{"formula": "Fe₄Si₃Ti", "sg": "Im3̄m", "case": "ion: He, by: interstitial", "xc": "the learned potential PET-MAD (on structures that it relaxed and DFT didn't)", "migration energy of interstitial helium from a machine-learned potential [eV]": 0.72, "MLIP helium interstitial migration energy for three-dimensional diffusion [eV]": 0.72}